[r2SCAN] low-density a-InGaZnO4 model with ρ = 5.53 g·cm⁻³, Ga atom (bonded to 4 O; 3.54 Å from the defect) at interstitial H (charge -1; as a hydroxyl; nearest metals Zn at 2.4 Å, Zn at 2.4 Å, Ga at 2.5 Å, In at 2.9 Å and Ga at 2.9 Å) (remark: not checked against measurements; a learned potential made the glass; metals trap two of the electrons, and in HSE06 such forms are almost never as stable as charge +1; includes a lasting rearrangement of the glass; without the cell's charged background, about 0.2 eV higher per unit of positive charge; with the core hole its sign may differ): initial-state Ga 1s binding-energy shift (relative to its element's mean in the defect-free film) = 0.12 eV, initial-state Ga 1s binding-energy shift (relative to the same atom without the defect) = -0.34 eV
[r2SCAN] amorphous In-Ga-Zn-O (In:Ga:Zn = 3:1:2), Ga atom (bonded to 4 O; 3.54 Å from the defect) at an O vacancy (charge +2; the missing O was bonded to 2 In and 1 Ga; nearest metals In at 2.3 Å, In at 2.4 Å, Ga at 2.6 Å, Zn at 3.4 Å and Ga at 3.5 Å) (remark: not checked against measurements; a learned potential made the glass; without the cell's charged background, about 0.2 eV higher per unit of positive charge; with the core hole its sign may differ): initial-state Ga 1s binding-energy shift (relative to its element's mean in the defect-free film) = 0.29 eV, initial-state Ga 1s binding-energy shift (relative to the same atom without the defect) = 0.12 eV
[r2SCAN] a-Ga2O3, Ga atom (bonded to 5 O; 3.93 Å from the defect) at an O vacancy holding one H (charge -1; as H on metal; the missing O was bonded to 3 Ga; nearest metals Ga at 1.8 Å, Ga at 1.9 Å, Ga at 2.4 Å, Ga at 3.3 Å and Ga at 3.6 Å) (remark: not checked against measurements; a learned potential made the glass; metals trap two of the electrons, and in HSE06 such forms are almost never as stable as charge +1; without the cell's charged background, about 0.2 eV higher per unit of positive charge; with the core hole its sign may differ): initial-state Ga 1s binding-energy shift (relative to its element's mean in the defect-free film) = -0.06 eV, initial-state Ga 1s binding-energy shift (relative to the same atom without the defect) = 0.11 eV
[r2SCAN] amorphous In-Ga-Zn oxide (In:Ga:Zn = 1:3:2), Ga atom (bonded to 4 O; 3.96 Å from the defect) at an O vacancy holding one H (charge -1; as H on metal; the missing O was bonded to 1 In, 1 Ga and 1 Zn; nearest metals Zn at 1.8 Å, In at 2.3 Å, Ga at 2.8 Å, Zn at 3.2 Å and Ga at 3.5 Å) (remark: not checked against measurements; a learned potential made the glass; metals trap two of the electrons, and in HSE06 such forms are almost never as stable as charge +1; includes a lasting rearrangement of the glass; without the cell's charged background, about 0.2 eV higher per unit of positive charge; with the core hole its sign may differ): initial-state Ga 1s binding-energy shift (relative to its element's mean in the defect-free film) = 0.08 eV, initial-state Ga 1s binding-energy shift (relative to the same atom without the defect) = -0.05 eV